DFT results

Compound	Symmetry	Case	Method	Remark	Result
amorphous TiO<sub>2</sub> surface with an OH density of 4.1 nm⁻²	-	MoO2Cl2 adsorbed on a full inhibitor layer of acetic acid (bound by AcOH + OH* → C2H3O2* + H2O; 4.1 per nm²), less one molecule per cell,, 1.46 nm² cell, gas at 10 Pa	transition-state theory on optB88-vdW//r2SCAN+rVV10	not checked against measurements; one patch of a glass that a learned potential made; with estimated vibrations	log10 of the equilibrium fractional coverage by the intact molecule at 400 °C, ignoring reactions -6.5
an isolated pair of neutral S and Ar atoms	-	lowest electronic state found, head-on collision, by centre-of-mass energy	scalar-relativistic MP2	not checked against measurements; less sure, as one determinant describes the pair poorly	distance of closest approach at 3000 eV 0.2779 Å
amorphous InGaZnO4	-	Ga atom (neighbours O at 1.83, 1.85, 1.88 and 1.90 Å; nearest metal In at 3.02 Å; 4.47 Å from the defect) at an O vacancy (charge +1; the missing O was bonded to 2 In and 2 Ga; nearest metals In at 2.0 Å, Ga at 2.1 Å, Ga at 2.3 Å, In at 2.6 Å and Zn at 2.9 Å)	DFT (r2SCAN)	a learned potential made the glass; it may ionize in a larger cell; this form is never the stable one in HSE06	s-channel spin population in the atom's projector augmented-wave sphere 0.009 electrons; p component of the local spin magnetization in the PAW sphere 0.007 electrons; d contribution to the atomic spin moment inside the PAW sphere 0.002 electrons
amorphous In-Ga-Zn oxide (In:Ga:Zn = 10:1:1)	-	O atom (neighbours Ga at 1.86 Å (which has 4 O), In at 2.05 Å (5 O), In at 2.28 Å (6 O), In at 2.57 Å (6 O); 2.08 Å from the defect) at an O vacancy (charge +2; the missing O was bonded to 2 In and 1 Ga; nearest metals In at 2.0 Å, In at 2.2 Å, Ga at 2.3 Å, In at 3.6 Å and Zn at 3.8 Å)	r2SCAN with a full core hole	such values missed their lab check; a learned potential made the glass; includes a lasting rearrangement of the glass	O K-edge onset energy relative to that of the same atom in the defect-free cell -0.67 eV; shift in the center of gravity of the O K-edge absorption relative to the same atom without the defect 0.08 eV
gas-phase reaction Ge(OH)3 → Ge(OH)2 + OH	-	-	r2SCAN-D4//PBE0-D3(BJ)	not checked against measurements	BDE_298 212.5 kJ/mol
freestanding Ga<sub>2</sub>O<sub>3</sub> membrane with (100) faces and 8 cation layers, taken from the β polymorph (C2/m)	-	indexed on a 12.2 × 3.0 × 5.8 Å cell, bare	r2SCAN+rVV10	the same calculation in HSE06 missed its lab check; the k-mesh can miss a band edge	ionization energy from the bulk VBM averaged over both surfaces 7.33 eV
clean NiSi(010) (Pnma setting, b the shortest axis)	-	surface Ni atom (bonded to 5 Si, and to Cl of the adsorbate; level with the adsorbate-free surface's top heavy atom) beside intact adsorbed MoCl5, coverage 0.89 per nm²	r2SCAN ΔSCF on r2SCAN+rVV10 geometries	its lab check passed, but had no case like this; the thin slab distorts; the surface is metastable, as it has a lower form; partly dissociated, with a bond stretched by over 18%; at best metastable, as a reacted form is lower	Ni 2p3/2 BE shift from the substrate signal -1.13 eV; Ni 2p3/2 BE shift from the substrate line (initial-state part only) -0.94 eV; screening component of the substrate-referenced nickel 2p3/2 binding-energy shift -0.19 eV
amorphous In-Zn-O with In:Zn = 1:5	-	O atom (bonded to 3 In and 1 Zn; 3.51 Å from the defect) at an O vacancy holding one H (charge -1; as H on metal; the missing O was bonded to 1 In and 3 Zn; nearest metals Zn at 1.8 Å, Zn at 2.2 Å, In at 2.3 Å, Zn at 2.5 Å and Zn at 3.1 Å)	DFT (r2SCAN)	not checked against measurements; a learned potential made the glass; it may ionize in a larger cell; metals trap two of the electrons, and in HSE06 such forms are almost never as stable as charge +1; without the cell's charged background, about 0.2 eV higher per unit of positive charge; with the core hole its sign may differ	initial-state ΔBE(O 1s) vs. the O mean in the defect-free film -0.11 eV; initial-state O 1s core-level shift (CLS) from the same atom's binding energy in the pristine structure -0.10 eV
amorphous In-Ga-O with In:Ga = 1:5	-	Ga atom (bonded to 6 O; 3.61 Å from the defect) at an O vacancy (charge +2; the missing O was bonded to 1 In and 3 Ga; nearest metals In at 2.0 Å, Ga at 2.2 Å, Ga at 2.4 Å, Ga at 2.8 Å and Ga at 3.3 Å)	DFT (r2SCAN)	such values missed their lab check; a learned potential made the glass; includes a lasting rearrangement of the glass	C_Q(⁷¹Ga) 14.9 MHz; electric-field-gradient (EFG) asymmetry η 0.48
an isolated pair of neutral Li and Zr atoms	-	lowest electronic state found, spin-unrestricted	scalar-relativistic r2SCAN	spin-contaminated, so the true ground state's may differ	net number of unpaired electrons at 1.2 Å 1; net number of unpaired electrons at 1.3 Å 1; net number of unpaired electrons at 1.4 Å 1; net number of unpaired electrons at 1.5 Å 1
ligand redistribution WOCl<sub>4</sub>(g) + AlH(CH<sub>3</sub>)<sub>2</sub>(g) → WH(O)Cl<sub>3</sub>(g) + Al(CH<sub>3</sub>)<sub>2</sub>Cl(g)	-	-	PBE0-D3(BJ)//ωB97X-D3(BJ)	not checked against measurements; one step's saddle wasn't found in DFT	ΔH<sub>TS</sub> (298 K, singlet, step 2 of 2, vs. separated reactants) -97.7 kJ/mol
Ni(CH<sub>2</sub>CHCH) adsorbate on Ni-terminated δ-Ni<sub>2</sub>Si(100) (lattice axes b < a < c)	-	-	r2SCAN+rVV10//rev-vdW-DF2	the same calculation in rev-vdW-DF2 missed its lab check	energy of formation from Ni(s), CH<sub>4</sub>(g) and H<sub>2</sub>(g) 3.01 eV
NbN	P-6m2, #187	niobium vacancy (V<sub>Nb</sub>) diffusion, self-diffusion	DFT (r2SCAN)	-	relaxation volume Ω<sub>rel</sub> of the lowest-energy state -4.8 Å^3; relaxation volume ΔV<sub>rel</sub> at the transition state -2.0 Å^3
Al(CH<sub>3</sub>)Cl<sub>2</sub>/Mo(111)	-	-	r2SCAN+rVV10//rev-vdW-DF2	the same calculation in rev-vdW-DF2 missed its lab check on binding energies	harmonic ΔG<sub>ads</sub> at 200 °C, 10 Pa -2.65 eV; harmonic ΔG<sub>ads</sub> at 300 °C, 10 Pa -2.37 eV; harmonic ΔG<sub>ads</sub> at 400 °C, 10 Pa -2.09 eV
Nb-doped InGaZnO<sub>4</sub> (R3m, 11.1% of In sites substituted, 1.4×10²¹ cm⁻³)	-	crystal with Ga and Zn in separate layers, periodic array of neutral dopants, at the undoped r2SCAN lattice, site symmetry m, no spin-orbit coupling	TASK on r2SCAN geometries	not checked against measurements; another form is close in energy, and other methods may prefer it; dopant states pin the Fermi level, so the carrier count is an estimate	mean energy of the second-lowest majority-spin Nb d level in the conduction band (above the valence band edge) 3.62 eV; bottom of the second-lowest majority-spin Nb d level in the conduction band (above the valence band edge) 3.56 eV; top of the second-lowest majority-spin Nb d level in the conduction band (above the valence band edge) 3.64 eV; filling of the second-lowest majority-spin Nb d level in the conduction band 21 %; share on Nb of the second-lowest majority-spin Nb d level in the conduction band 76 %
amorphous carbon-doped silicon oxide (SiCOH) with a methyl/Si molar ratio of unity (represented by Si<sub>22</sub>C<sub>22</sub>O<sub>33</sub>H<sub>66</sub>)	-	reaction Si-CH3 + H2O → Si-OH + CH4 of one molecule with one Si-CH3 bond, at one 1.83 Å bond picked for a low product, with the attacked Si bonded to 3 O and 1 C, and the leaving C to 3 H and 1 Si at angles of 108°, 111° and 113° to the bond	r2SCAN+rVV10	this method missed its lab check on reaction energies; the glass is a bond-switching model	reaction free energy ΔG (T = 25 °C, p = 1 bar for each gas, byproduct desorbed into the gas) -1.36 eV; reaction free energy ΔG (T = 400 °C, p = 1 bar for each gas, byproduct desorbed into the gas) -1.29 eV; reaction free energy ΔG (T = 900 °C, p = 1 bar for each gas, byproduct desorbed into the gas) -1.18 eV
reaction CrOF<sub>4</sub>(g) → CrOF<sub>3</sub>(g) + F(g)	-	-	PBE0-D3(BJ)//ωB97X-D3(BJ)	not checked against measurements; the double hybrid and the other functionals disagree	bond dissociation energy (BDE) at 0 K 1.50 eV
methyl-functionalized amorphous SiO<sub>2</sub> (model of SiOCH) with 2.8 Si-CH<sub>3</sub>/nm² and 1.4 OH/nm²	-	reaction O-H* + AlHMe2 → O-AlMe2* + H2 (AlHMe2 = hydridodimethylaluminium), 1.45 nm² cell	r2SCAN+rVV10	one patch of a glass that a learned potential made; the slab may have a lower form	final-state (FS) bond length of the new Al–O bond 1.71 Å
one W atom on free-standing graphene with a single C vacancy whose 3 rim atoms are replaced by N	-	-	rev-vdW-DF2 on r2SCAN+rVV10 geometries	not checked against measurements; a trap on the path costs more to leave; leaving the opening costs more	out-of-plane migration barrier through the layer from the landing site 2.22 eV
free-standing slab model of the (110) surface of polar orthorhombic Pmn2_1 HfO<sub>2</sub> containing 8 cation layers	-	indexed on a 3.4 × 5.1 × 3.8 Å cell, bare	one-shot HSE06 on r2SCAN+rVV10 orbitals and geometries	not checked against measurements	surface energy σ (mean of both faces) 1.29 J/m^2; relative energy ΔE referenced to monoclinic P21/c bulk 370.5 meV per cation; parent-crystal ΔE vs. bulk monoclinic (P21/c) 136.2 meV per cation
amorphous In-Ga-Zn oxide (In:Ga:Zn = 1:3:6)	-	Ga atom (bonded to 4 O; 3.78 Å from the defect) at an O vacancy holding one H (charge -1; as H on metal; the missing O was bonded to 1 Ga and 2 Zn; nearest metals Ga at 1.5 Å, Zn at 1.7 Å, Zn at 1.8 Å, Zn at 2.7 Å and Ga at 3.3 Å)	DFT (r2SCAN)	such values missed their lab check; a learned potential made the glass; metals trap two of the electrons, and in HSE06 such forms are almost never as stable as charge +1	C_Q(⁷¹Ga) -7.8 MHz; electric-field-gradient (EFG) asymmetry η 0.89
HF-induced Ge–H bond breaking in the SiGe model cluster Ge(SiH<sub>3</sub>)(OH)<sub>2</sub>–H in water	-	3 further explicit waters, etchant at 1 mol/L, direct path with no adduct	LC-ωPBE-D3(BJ)/SMD//B3LYP-D4	this method missed its lab check	reactant-complex free energy at 25 °C, referenced to the free reactants 18.1 kJ/mol; free energy barrier measured from the isolated reactants at 25 °C for forming Ge–F and breaking Ge–H with H transfer 121.1 kJ/mol; relative free energy of the product complex (PC) at 25 °C, with the sum of the isolated reactants set to zero -8.5 kJ/mol
amorphous Ta2O5 with 4.7 OH per nm²	-	tricarbonyl(trimethylenemethane)ruthenium adsorbed on a full inhibitor layer of trimethoxy(propyl)silane (bound by Si(nPr)(OMe)3 + H* → SiC5H13O2* + CH4O; 1.6 per nm²), less one molecule per cell,, 1.27 nm² cell	transition-state theory on ωB97M-V//r2SCAN+rVV10	not checked against measurements; one patch of a glass that a learned potential made; the slab has a lower form; with estimated vibrations	Arrhenius activation energy for molecular desorption (250 °C) 0.65 eV; log10[k<sub>des</sub>,mol (s⁻¹)] at 150 °C 9.8; log10[k<sub>des</sub>,mol (s⁻¹)] at 250 °C 11.3; log10[k<sub>des</sub>,mol (s⁻¹)] at 350 °C 12.3
elementary step *Al(CH<sub>3</sub>CH(CH<sub>2</sub>)CH<sub>3</sub>)2Cl → *Al(CH<sub>3</sub>CH(CH<sub>2</sub>)CH<sub>3</sub>)Cl + *CH<sub>3</sub>CH(CH<sub>2</sub>)CH<sub>3</sub> over the Al–Ni-terminated NiAl (110) facet	-	-	harmonic transition-state theory on rev-vdW-DF2	this method missed its lab check on barriers	log10 of the forward rate coefficient in s⁻¹ at 200 °C 9.5; log10 of the forward rate coefficient in s⁻¹ at 300 °C 10.0; log10 of the forward rate coefficient in s⁻¹ at 400 °C 10.4; 300 °C reverse rate constant per site at unit coverages, log10(k/s⁻¹) 10.4; common logarithm of the reaction probability per molecule striking the surface from the gas at 300 °C 0.0